DFT (r2SCAN) predicts that TiNb₃C₂P₂ in #156 has a volume per atom of 13.4 Å^3/atom.
DFT (r2SCAN) gives the aluminum rhodium iridium oxide AlRhIrO₆ in #163 a volume per atom of 9.8 Å^3/atom.
r²SCAN+rVV10 predicts that the francium potassium yttrium bromide Fr₂KYBr₆ in #225 has a volume per atom of 39.6 Å^3/atom.
DFT (r2SCAN) gives TlSH in #63 a volume per atom of 22.3 Å^3/atom.
r²SCAN+rVV10 predicts that C₅H₉Cl₂O₃V in #15 has a volume per atom of 10.3 Å^3/atom.
DFT (r2SCAN) predicts that Hf₂ZrNi₄Bi₂Sb₂ in #121 has a volume per atom of 20.5 Å^3/atom.
r²SCAN+rVV10 predicts that HgCdI2 in R3m has a volume per atom of 36.4 Å^3/atom.
DFT (r2SCAN) predicts that La₃GaSn₂ intermetallic in #62 has a volume per atom of 31.1 Å^3/atom.